Simulation summary

gas-phase reaction WCl5 + HOSiH2OSiH2OH → W(OSiH2OSiH2OH)Cl4 + HCl, second reactant: a molecular model of a pair of neighbouring silanols; surface modeled: silica
functional: transition-state theory with Eckart tunneling on PBE0-D3(BJ)//ωB97X-D3(BJ)
remark: not checked against measurements; a proton relay through the neighboring OH wasn't searched, and can be far lower; overstated, as the saddle lies below the reactants; strong spin-orbit coupling is left out
log10 k at 100 °C (high-pressure limit, k in cm³ molecule⁻¹ s⁻¹): -13.5
log10 k at 200 °C (high-pressure limit, k in cm³ molecule⁻¹ s⁻¹): -14.0
log10 k at 300 °C (high-pressure limit, k in cm³ molecule⁻¹ s⁻¹): -14.3
log10 k at 400 °C (high-pressure limit, k in cm³ molecule⁻¹ s⁻¹): -14.5

CsCl-structured RhAl(110) on both sides of 8 Cl atoms per square nanometre, from bottom to top, no twist between close-packed directions
functional: r²SCAN
remark: an idealized interface
net areal charge of the Cl from Bader (QTAIM) partitioning: -5.8 e/nm²

gas-phase reaction As(NEt2)3 → AsH(NEt2)2 + EtN=CHMe
functional: ωB97M(2)//PBE0-D3(BJ)
remark: not checked against measurements
reaction enthalpy at 298 K: 79.6 kJ/mol

bare W(110), Mo atom (in Cl2Mo; bonded to 2 Cl, and to 4 W of the surface) of reacted MoCl5 (split into Cl2Mo (on W) and 3 × Cl (on W)), coverage 0.88 per nm²
functional: RPBE ΔSCF on r2SCAN+rVV10 geometries
remark: its lab check passed, but had no case like this; its calibration, in a metal, may not carry over; other products may be lower; less sure for a transition metal in a compound
binding energy of the Mo 3d5/2 photoemission line (zero at the Fermi level, calibrated using one measured line): 227.54 eV

the gas-phase dissociative ionization e⁻ + CH2NMe2 → NMe2 + CH2⁺ + 2 e⁻, parent molecule: dimethylaminomethyl radical
functional: ωB97M-V//ωB97X-D3(BJ)
remark: not checked against measurements
thermochemical threshold at 0 K: 14.41 eV

wurtzite GaN (P63mc), Be on Ga's site next to O on N's site, charge 0, C3v symmetry, atom: the defect's Be, with 3 N as neighbours
functional: r²SCAN
single-atom spring constant k<sub>max</sub> along the stiffest direction with all other atoms clamped: 13.4 eV/Å²
second-largest eigenvalue of the single-atom Hessian (all other atoms frozen): 13.1 eV/Å²
minimum principal value of the onsite force-constant tensor Φ<sub>ii</sub> (all other atoms clamped): 5.70 eV/Å²

isolated neutral Zr–Au diatomic system, lowest-energy state found, μ > 0 for Au(δ+) polarity
functional: scalar-relativistic r2SCAN
net electric dipole at a pair distance of 0.35 Å: -1.09 D
net electric dipole at a pair distance of 0.4 Å: -5.33 D
net electric dipole at a pair distance of 0.45 Å: -1.87 D
net electric dipole at a pair distance of 0.5 Å: -2.03 D
net electric dipole at a pair distance of 0.6 Å: -2.96 D
net electric dipole at a pair distance of 0.7 Å: -6.23 D

V<sub>2</sub>AlC (No. 194), 1/3[2-1-10](01-10) slip, interlayer distance across the slip plane: 0.83 Å
functional: RPBE on r2SCAN geometries
remark: not checked against measurements
unstable stacking energy, atoms relaxed only perpendicular to the fault plane: 2834 mJ/m²